First-principles data

[DD-PBE0 on HSE06 geometries] monoclinic HfO2 [P21/c], substitutional Nb impurity at the Hf site complexed with a substitutional La impurity at the Hf site, charge +1, spin 1/2, about C1 symmetry, nucleus: Nb with 7 O at 1.87 to 2.27 Å, part of the defect, 4.62 Å from the atom with the most spin: spin-up minus spin-down electron count in the atom's Voronoi cell = 0.000 electrons